Calculated properties

Task: estimate the WC result for the (11-20) surface of Cd2SeTe [P3m1] (9.1 Å slab) (remark: doubtful: it includes the strain energy of another functional's geometry).
Answer: surface formation energy 0.2 J/m2